[DFT-r2SCAN] MgTaPtAu [P4/mmm], 2 + 2 superlattice: bulk modulus K = 155 GPa